Calculated properties

beryllium zinc telluride BeZn7Te8 in Amm2, Cd atom occupying a Zn lattice site (Cd(Zn)) (site 2 of 4), 1 in 14 by PBEsol -> energy of substitution 0.07 eV
AgInSe2O8 in C2/m, S atom occupying an O lattice site (S(O)) (site 2 of 3), 1 in 32 by r2SCAN -> energy of substitution 1.60 eV